{"compound": "LaN₃", "space_group": "Fmmm", "method": "PBE", "volumetric mass density [g/cm³]": 4.05, "energy relative to competing phases [meV atom⁻¹]": 97, "cohesive energy E_c [eV/atom]": 5.57, "N(E_F) [per eV per atom]": 0.71}
{"compound": "CsTa(BO3)2", "space_group": "R-3m", "method": "r2SCAN", "E_f [eV/atom]": -2.63}
{"compound": "BaCuScTe₃", "space_group": "Cmcm", "method": "r2SCAN", "E_f [eV/atom]": -1.36}
{"compound": "NaPd₂PtCd₂", "space_group": "P4/mmm", "method": "r2SCAN", "E_f [eV/atom]": -0.29}
{"compound": "LiInO₂", "space_group": "I4₁/amd", "method": "r²SCAN+rVV10", "magnetic moment per atom [μ_B/atom]": 0.00}
{"compound": "Sr₂La₃N₃H₄", "space_group": "I4/mmm", "method": "r2SCAN", "magnetic moment per atom [μ_B/atom]": 0.00}
{"compound": "CsAgCl₃", "space_group": "I4/mmm", "method": "vdW-DF3-opt2", "E_f [eV/atom]": -1.31}
{"compound": "LiMg₈Ag₇Sb₈", "space_group": "I4̄m2", "method": "LAK", "magnetic moment per atom [μ_B/atom]": 0.00}